{"formula": "Co₃Fe", "sg": "No. 225", "xc": "r2SCAN meta-GGA", "largest phonon frequency in the Brillouin zone [cm⁻¹]": 302, "mean phonon frequency [cm⁻¹]": 212, "Debye temperature from the first moment of the phonon density of states [K]": 406, "largest gap in the vibrational density of states (VDOS) [cm⁻¹]": 0, "vibrational zero-point energy [meV atom⁻¹]": 39.4, "cv at 298 K [J g⁻¹ K⁻¹]": 0.392}
{"formula": "BiK₃O₃", "sg": "No. 217", "xc": "r2SCAN meta-GGA", "largest phonon frequency in the Brillouin zone [cm⁻¹]": 592, "mean phonon frequency [cm⁻¹]": 212, "Debye temperature from the first moment of the phonon density of states [K]": 408, "largest gap in the vibrational density of states (VDOS) [cm⁻¹]": 146, "vibrational zero-point energy [meV atom⁻¹]": 39.5, "cv at 298 K [J g⁻¹ K⁻¹]": 0.416}
{"formula": "NiCoAsO6", "sg": "P-31c", "xc": "r2SCAN+U", "remark": "has imaginary modes; may be too low, without LO-TO splitting", "largest phonon frequency in the Brillouin zone [cm⁻¹]": 710}
{"formula": "BaNiO₅Sm₂", "sg": "No. 71", "xc": "r2SCAN+U", "largest phonon frequency in the Brillouin zone [cm⁻¹]": 754, "frequency of the highest longitudinal optical (LO) mode at the Γ point [cm⁻¹]": 754, "mean phonon frequency [cm⁻¹]": 270, "Debye temperature from the first moment of the phonon density of states [K]": 519, "largest gap in the vibrational density of states (VDOS) [cm⁻¹]": 132, "vibrational zero-point energy [meV atom⁻¹]": 50.3}
{"formula": "C₅H₁₂ClNO₂", "sg": "No. 4", "xc": "r2SCAN+rVV10", "largest phonon frequency in the Brillouin zone [cm⁻¹]": 3276, "frequency of the highest longitudinal optical (LO) mode at the Γ point [cm⁻¹]": 3276, "mean phonon frequency [cm⁻¹]": 1252, "Debye temperature from the first moment of the phonon density of states [K]": 2402, "largest gap in the vibrational density of states (VDOS) [cm⁻¹]": 1259, "vibrational zero-point energy [meV atom⁻¹]": 232.9}
{"formula": "O₃RuSr", "sg": "No. 140", "xc": "r2SCAN meta-GGA", "remark": "has imaginary modes; may be too low, without LO-TO splitting", "largest phonon frequency in the Brillouin zone [cm⁻¹]": 663}
{"formula": "CuMn3O8", "sg": "R-3m", "xc": "r2SCAN+U+rVV10", "remark": "has imaginary modes; may be too low, without LO-TO splitting", "largest phonon frequency in the Brillouin zone [cm⁻¹]": 647}
{"formula": "SrTiSi2O7", "sg": "Cmcm", "xc": "r2SCAN meta-GGA", "largest phonon frequency in the Brillouin zone [cm⁻¹]": 1305, "frequency of the highest longitudinal optical (LO) mode at the Γ point [cm⁻¹]": 1305, "mean phonon frequency [cm⁻¹]": 463, "Debye temperature from the first moment of the phonon density of states [K]": 889, "largest gap in the vibrational density of states (VDOS) [cm⁻¹]": 122, "vibrational zero-point energy [meV atom⁻¹]": 86.1}